Simulation summary

compound; space group; method; remark; formation energy from the elements [eV/atom]
ScGaAlN3; P3m1; TM; -; -1.11
BiInSe3; R3m; rVV10; -; -0.42
In1 Sn2 Te3; P-3m1; DFT (PBEsol); -; -0.28
Co1 Si1 Tl1; P2_1/m; DFT (PBEsol); -; -0.06
ordered CoSn1.5Si0.5; Pn-3m; r2SCAN meta-GGA; -; 0.07
K2LiIrCl6; I4/m; DFT (PBEsol); -; -1.40
Al3 Rh2 Ru1; P4/mmm; PET-OMAD-S (machine-learned potential); -; -0.97
Na2AuH5; I4mm; r2SCAN meta-GGA; -; -0.15
Br4 In2 K1 Na1; P2/m; r2SCAN meta-GGA; -; -1.37
Pt1 Sb1 Sr1; P-6m2; HSE06 hybrid DFT; doubtful: it includes the strain energy of another functional's geometry; -1.06
Ni3Sn2Pb; R32; N12; -; -0.22
Ca1 Sn2 Te3; P-3m1; DFT-LDA; -; -0.72
ordered Na0.6Li0.4I; Imm2; DFT (PBEsol); -; -1.36
V3 Zr1; Fm-3m; r2SCAN+SOC; -; 0.22
K1 Li2 Rb1 Se2; P4mm; r2SCAN meta-GGA; -; -1.40
Pb3Bi2Se6; R-3m; r2SCAN+rVV10; -; -0.56